First-principles data

- gas-phase reaction Hf(N(CH3)2)3Cp → Hf(N(CH3)2)2(CH3N)Cp + CH3: a collision-limit estimate on ωB97M(2)//PBE0-D3(BJ) with Lindemann falloff (remark: not checked against measurements) log10 of an upper bound on the rate constant in s⁻¹ (300 °C, in 100 Pa of N2) -12.1
- gas-phase reaction TaBr5 → TaBr4 + Br: a collision-limit estimate on PBE0-D3(BJ) with Lindemann falloff (remark: not checked against measurements) log10 of an upper bound on the rate constant in s⁻¹ (300 °C, in 100 Pa of N2) -7.9
- gas-phase reaction CH3C(CH2)CCH → CH2C(CH2)CCH + H: a collision-limit estimate on CCSD(T)//PBE0-D3(BJ) with Lindemann falloff (remark: not checked against measurements; the program warned about an electronic state) log10 of an upper bound on the rate constant in s⁻¹ (300 °C, in 100 Pa of N2) -18.5
- gas-phase reaction CH3CCCCH → CH2CCCCH + H: a collision-limit estimate on ωB97M(2)//PBE0-D3(BJ) with Lindemann falloff (remark: not checked against measurements) log10 of an upper bound on the rate constant in s⁻¹ (300 °C, in 100 Pa of N2) -17.2
- gas-phase reaction TaH3Cp2 → TaH2Cp2 + H: a collision-limit estimate on ωB97M-V//PBE0-D3(BJ) with Lindemann falloff (remark: not checked against measurements) log10 of an upper bound on the rate constant in s⁻¹ (300 °C, in 100 Pa of N2) -6.9
- gas-phase reaction NiCp(NO) → Ni(NO) + Cp: a collision-limit estimate on r²SCAN-D4//PBE0-D3(BJ) with Lindemann falloff (remark: not checked against measurements; the program warned about an electronic state) log10 of an upper bound on the rate constant in s⁻¹ (300 °C, in 100 Pa of N2) -19.6
- the gas-phase reaction Al(C2H5)2I → Al(C2H5)2 + I: a collision-limit estimate on ωB97M-V//PBE0-D3(BJ) with Lindemann falloff (remark: not checked against measurements) log10 of an upper bound on the rate constant in s⁻¹ (300 °C, in 100 Pa of N2) -16.5
- gas-phase reaction OCHNCO → HCO + NCO: a collision-limit estimate on r²SCAN-D4//PBE0-D3(BJ) with Lindemann falloff (remark: not checked against measurements) log10 of an upper bound on the rate constant in s⁻¹ (300 °C, in 100 Pa of N2) -18.7
- gas-phase reaction SiH3N(C(CH3)(NCH(CH3)2))(CH(CH3)2) → HiPr-amd + SiH2, HiPr-amd: N,N'-diisopropylacetamidine: transition-state theory on PBE0-D3(BJ) with Lindemann falloff (remark: the same calculation in ωB97M-V missed its lab check on main-group rates; the saddle lies below the separated products) log10 of an upper bound on the rate constant in s⁻¹ (300 °C, in 100 Pa of N2) -6.2
- gas-phase reaction AlH(CH3)Cl → AlH(CH3) + Cl: a collision-limit estimate on PBE0-D3(BJ) with Lindemann falloff (remark: not checked against measurements) log10 of an upper bound on the rate constant in s⁻¹ (300 °C, in 100 Pa of N2) -28.7
- gas-phase reaction CH2CHCHCH2 → CH2CHCCH2 + H: a collision-limit estimate on ωB97M-V//PBE0-D3(BJ) with Lindemann falloff (remark: not checked against measurements) log10 of an upper bound on the rate constant in s⁻¹ (300 °C, in 100 Pa of N2) -20.2
- gas-phase reaction CH3CH(CH3)NH2 → CH3CHNH2 + CH3: a collision-limit estimate on r²SCAN-D4//PBE0-D3(BJ) with Lindemann falloff (remark: not checked against measurements) log10 of an upper bound on the rate constant in s⁻¹ (300 °C, in 100 Pa of N2) -8.6